Calculated properties

Compound; Symmetry; System; Functional; Remark; Result
Al(dmap)(CH3)2 adsorbed on Al/Cu-terminated η2-CuAl(001) (axes b < c < a); -; dmap: 1-dimethylamino-2-propoxide; optB88-vdW//rev-vdW-DF2; the same calculation in rev-vdW-DF2 missed its lab check on binding energies; "free energy of adsorption with harmonic vibrational contributions at 200 °C and 10 Pa -0.45 eV; free energy of adsorption with harmonic vibrational contributions at 300 °C and 10 Pa -0.14 eV; free energy of adsorption with harmonic vibrational contributions at 400 °C and 10 Pa 0.17 eV"
A-lanthana; -; Y substituting for La paired with an interstitial H atom, charge -1, Cs symmetry, local vibrational mode: the 4th highest of 4, mostly of atoms other than the defect's H; r²SCAN; "its lab check passed, but had no case like this; may lie within the host's longitudinal optical band"; harmonic frequency ω 562 cm^-1
the reactant complex of the gas-phase ligand exchange WBr5 + SiH2I2 → WBr4I + SiH2BrI; -; doublet; r²SCAN-D4//ωB97X-D3(BJ); "not checked against measurements; strong spin-orbit coupling is left out"; enthalpy minus the summed enthalpies of the isolated reactants, all at 298 K 1.3 kJ/mol
wurtzite AlN(0001) film sandwiched between two Pt(111) electrodes under short-circuit boundary conditions; -; 8 cation planes thick, fcc Pt strained to fit the film, abrupt single-domain model, with 1 N added for each outermost cation at its top interface, polarized toward the top interface; RPBE on r²SCAN+rVV10 geometries; "not checked against measurements; an electrode reconstructed"; out-of-plane electric field in the film (negative when opposite to the polarization) -6.2 MV/cm
bare Pt(111); -; ordered monolayer of the thiol C11H24OS (R-SH → RS* + ½ H2, R = 11-hydroxyundecyl), 3.75 molecules per nm², 1 per cell; optB88-vdW on rev-vdW-DF2 geometries; "this kind of calculation missed its lab check; such changes were mostly too negative; noisy by about 0.05 eV"; work function difference (coated minus uncoated) -2.20 eV
ordered Ga0.5Al0.5Sb; #115; interstitial W atom, ordered alloy; DD-RSH-CAM; "a lower state may be missing; this method missed its lab check"; lowest stable net charge 0.00 e
amorphous SiO2 with 4.1 F per nm²; -; etch step (*O)3SiF + Cl(g) → (*O)2SiClF + *O• (Cl• breaking the Si-O back bond, from the Si side), at a site where one Si atom starts bonded to F at 1.56, O at 1.61, O at 1.62, O at 1.63 Å, 1.45 nm² cell; rev-vdW-DF2//r²SCAN+rVV10; "r2SCAN+rVV10 missed its lab check on barriers; one patch of a glass that a learned potential made; one site of one small amorphous model; semilocal DFT tends to lower or remove radicals' barriers; the surface is metastable, as it has a lower form"; "intrinsic activation energy (relative to the adsorbed reactant) 1.02 eV; reverse reaction barrier 0.25 eV; largest cumulative energy rise between any state and a later one on the reaction pathway 1.02 eV"
amorphous Ga-Zn oxide (Ga:Zn = 2:1); -; "O atom (bonded to 3 Ga; 2.88 Å from the defect) at an O vacancy holding two H (charge 0; as two H on metals; the missing O was bonded to 2 Ga and 1 Zn; nearest metals Ga at 1.7 Å, Zn at 1.8 Å, Ga at 2.1 Å, Ga at 3.0 Å and Ga at 3.3 Å)"; r²SCAN; "such values missed their lab check; a learned potential made the glass"; "¹⁷O C_Q 4.22 MHz; EFG asymmetry parameter η 0.21"
In-Ga-O in the amorphous phase (In:Ga at. ratio 1:2); -; "In atom (bonded to 5 O; 3.28 Å from the defect) at an O vacancy holding two H (charge +2; as one H on metal and a hydroxyl; the missing O was bonded to 2 Ga; nearest metals Ga at 1.8 Å, Ga at 2.0 Å, Ga at 2.7 Å, In at 3.3 Å and In at 3.5 Å)"; LAK on r²SCAN geometries; "such values missed their lab check, which had only other elements; a learned potential made the glass"; C_Q (e²qQ/h) of ¹¹⁵In 259 MHz
gaseous HfF4(OH2); -; name: aquatetrafluorohafnium; CCSD(T)//ωB97X-D3(BJ); not checked against measurements; "ionisation energy (vertical) 14.27 eV; vertical electron affinity (VEA) 0.16 eV; AEA to a weakly bound anionic complex of fragments 0.13 eV; VDE of the anion (dissociated into weakly bound fragments) 2.58 eV"
N(ads) on Ir(111) predosed with N to 3.9 atoms per nm²; -; supercell area of 1.03 nm²; optB88-vdW//rev-vdW-DF2; the same calculation in rev-vdW-DF2 missed its lab check on clean surfaces; "formation energy w.r.t. NH3(g) + H2(g) 1.01 eV; change in adsorbate binding energy from the clean surface (positive = weakened, negative = strengthened) 0.50 eV"
the gas-phase protolysis GeCl(OCH3)3 + CH3OH → Ge(OCH3)4 + HCl; -; -; transition-state theory with Eckart tunneling on PBE0-D3(BJ)//ωB97X-D3(BJ); the same calculation in ωB97M-V missed its lab check on rates; "log10 k at 100 °C (high-pressure limit, k in cm³ molecule⁻¹ s⁻¹) -22.3; log10 k at 200 °C (high-pressure limit, k in cm³ molecule⁻¹ s⁻¹) -20.7; log10 k at 300 °C (high-pressure limit, k in cm³ molecule⁻¹ s⁻¹) -19.7; log10 k at 400 °C (high-pressure limit, k in cm³ molecule⁻¹ s⁻¹) -18.9"
wurtzite gallium(III) nitride; -; F substituting for N paired with S substituting for N, minimum-energy configuration at every charge state; DD-r²SCAN; not checked against measurements; "lowest principal value of the force dipole tensor at defect charge q = +1, Fermi level at the top of the valence band (positive when it dilates the crystal) 15.0 eV; intermediate principal component of the defect elastic dipole in charge state +1, Fermi energy at the valence-band maximum, positive for a defect that expands the host 24.1 eV; elastic dipole tensor, max. principal value (q = +1, E_F at VBM, > 0 for expansion) 31.6 eV"
fluorinated monoclinic HfO2(001) surface with 7.6 bridging F atoms per nm²; -; N atom (bonded to N and O) of intact adsorbed N2O, coverage 0.95 × 10¹⁴ cm⁻²; r²SCAN+rVV10; "one of several forms of this termination; the surface is metastable, as it has a lower form"; "N-N bond distance 1.12 angstrom; N–O bond length 1.20 angstrom; perpendicular height above the outermost heavy atom of the adsorbate-free substrate 1.7 angstrom"
vapor-phase ligand metathesis of Al(C2H5)2(CH3) with Zn(C2H5)2 giving Al(C2H5)3 and Zn(C2H5)(CH3); -; -; r²SCAN-D4//ωB97X-D3(BJ); not checked against measurements; molar reaction enthalpy Δ_rH at T = 298 K -1.6 kJ/mol
RuTi; #221; vacancy-mediated migration of K, substituting for Ru, as a complex with a vacant Ru site; PBEsol on r²SCAN geometries; the same calculation in r2SCAN missed its lab check; extrinsic diffusion activation energy (fixed vacancy concentration) 3.50 eV